{"formula": "(10-10) La2Pd3Zn6 surface", "sg": "No. 189", "case": "19.8 Å film", "xc": "r²SCAN", "work function [eV]": 3.52}
{"formula": "ScHfZr6", "sg": "No. 187", "case": "neutral interstitial zirconium, 24-atom cell, from the pure elements", "xc": "LDA", "remark": "doubtful: it includes the strain energy of another functional's geometry", "formation energy [eV]": 1.59}
{"formula": "ordered RuPdSb0.75As0.25", "sg": "No. 215", "xc": "MS-B86bl", "volume [Å³/atom]": 17.7}
{"formula": "Nb4AlC3 MAX phase", "case": "silicon incorporated on the carbon sublattice (site 1 of 2), 4.17% Si", "xc": "GGA-PBEsol", "density of states within about 0.4 eV of the Fermi level [states/eV per atom]": 0.311}
{"formula": "(10-10) Rh2Ni surface", "sg": "No. 164", "case": "6.8 Å film", "xc": "HSE", "remark": "doubtful", "work function [eV]": 4.62}
{"formula": "W2IrRh", "sg": "I4/mmm", "case": "(100) surface, 3.9 Å film", "xc": "HSEsol", "computed band gap [eV]": 0.00}
{"formula": "SrNiH6", "sg": "No. 166", "case": "neutral strontium monovacancy, 32-atom cell, from the pure elements", "xc": "TPSS", "remark": "doubtful: it includes the strain energy of another functional's geometry", "formation energy [eV]": 8.67}
{"formula": "Hf4TaN4", "sg": "I4/m", "case": "(001) surface, 4.5 Å film", "xc": "r2SCAN+SOC", "density of states within about 0.2 eV of the Fermi level [states/eV per atom]": 0.471}